DFT results

Calculations on the (112̄0) face of IrCo₂Ag (R3̄m) (6.6 Å thin film) with vdW-DF-cx yield a net spin moment of 0.9 μB/atom.
With DFT (PBEsol), we obtain for a slab cut parallel to the (110) plane of Ti₅In₄ (t ≈ 7 Å, outermost In atoms replaced with Al) a net spin moment of 0.2 μB/atom.
With r2SCAN meta-GGA, we obtain for a slab cut parallel to the (110) plane of TbPd₂Sn (with a thickness of about 10 Å) (remark: doubtful: the cell isn't fully relaxed) a net spin moment of 1.5 μB/atom.
Calculations on a slab cut parallel to the (101) plane of BaCo₂N₂ (≈8-Å-thick layer with the outermost Co substituted by Cu, indices in the ordered crystal's lattice basis) with HSE06 hybrid DFT yield a net spin moment of 0.4 μB/atom.
With DFT (PBEsol), we obtain for the (101) face of Ti₄NbGa₃ (I4/mcm) (4.5 Å thin film) a net spin moment of 0.0 μB/atom.
With HISS, we obtain for NdIr₂Ge₂ (P4/nmm) a net spin moment of 0.6 μB/atom.
Calculations on the (100) face of HoNi₂Ge₂ (I4/mmm) (4.0 Å thin film) with DFT (PBEsol) (remark: not the ground state) yield a net spin moment of 0.7 μB/atom.
Calculations on Fe4Co3Ni (Pmmm) with SCAN+rVV10 yield a net spin moment of 2.3 μB/atom.
Calculations on Ce₆Ge₃Br₄Cl₂ (C2/m) with HSE06+D3(BJ) yield a net spin moment of 0.4 μB/atom.
Calculations on the (110) face of NiAlS₂ (I4̄2d) (7.3 Å thin film) with DFT-LDA yield a net spin moment of 0.2 μB/atom.
With DFT (PBEsol), we obtain for a slab cut parallel to the (101̄0) plane of FeGa₂Al₆ (≈12-Å-thick layer with the outermost Al substituted by Tl, indices in the ordered crystal's lattice basis) a net spin moment of 0.0 μB/atom.
With HSE06+D3, we obtain for an ultrathin sheet of CdI2-type vanadium dibromide (thickness of 2 layers) (remark: not the ground state) a net spin moment of 1.0 μB/atom.
With HSE12s, we obtain for a slab cut parallel to the (001) plane of Ni₃GeSi₂ (thickness ≈ 8 Å, indexed as {101} in the underlying tetragonal cell, Co substituted for the outermost Ni) a net spin moment of 0.3 μB/atom.
Calculations on MnNi₂Al₃ (P4/mmm) with DFT-LDA yield a net spin moment of 0.3 μB/atom.
Calculations on Ru5Ir6Co (Immm) with r2SCAN meta-GGA yield a net spin moment of 0.2 μB/atom.
With HSE06 hybrid DFT, we obtain for In₂VO₅ (Cmcm) a net spin moment of 0.1 μB/atom.
With DFT (PBEsol), we obtain for CsAgRuBr₅Cl (P1) a net spin moment of 0.2 μB/atom.
With PBEsol+D4, we obtain for the (110) surface of AmP (Fm-3m) (10.0 Å film) a net spin moment of 3.0 μB/atom.
With rVV10, we obtain for the (10-10) surface of UAu2 (P6/mmm) (8.3 Å film) (remark: not the ground state) a net spin moment of 1.1 μB/atom.
Calculations on a slab cut parallel to the (100) plane of Ir₄Al (roughly 9 Å in thickness, a {310} face of the cubic parent, outermost iridium substituted with cobalt) with DFT (PBEsol) yield a net spin moment of 0.3 μB/atom.
Calculations on SrCrF₆ (R3̄m) with PBEsol+SOC yield a net spin moment of 0.2 μB/atom.
With HSE03, we obtain for TmAuSn (F4̄3m) a net spin moment of 0.6 μB/atom.
With N12, we obtain for the (101) face of Fe₄Zn₃ (I4/mmm) (8.6 Å thin film) a net spin moment of 1.2 μB/atom.
With MGGAC, we obtain for RuBiO4 (Cmcm) a net spin moment of 0.2 μB/atom.
With SOGGA, we obtain for TaCo₂Te₃ (P2₁/m) a net spin moment of 0.3 μB/atom.
Calculations on Zr3US4Se4 (Pm) with HSE12s yield a net spin moment of 0.2 μB/atom.
Calculations on a slab cut parallel to the (101̄0) plane of Zr₂NiZn₃ (slab thickness of about 9 Å, surface indexed in the ordered cell) with BEEF-vdW yield a net spin moment of 0.2 μB/atom.
With PBEsol+SOC, we obtain for the (110) face of MgNiN (P4/mmm) (6.6 Å thin film) (remark: doubtful) a net spin moment of 0.0 μB/atom.
Calculations on NbMo₃Ir₆Co₆ (Imm2) with r2SCAN meta-GGA yield a net spin moment of 0.5 μB/atom.
Calculations on potassium tetrachloridoferrate(III) (P2₁/c) with r2SCAN meta-GGA yield a net spin moment of 0.8 μB/atom.
Calculations on the (101) face of CaLaCo₄P₄ (P4/mmm) (14.2 Å thin film) with r2SCAN meta-GGA yield a net spin moment of 0.2 μB/atom.
Calculations on Fe5Si (P-3m1) with WC yield a net spin moment of 1.6 μB/atom.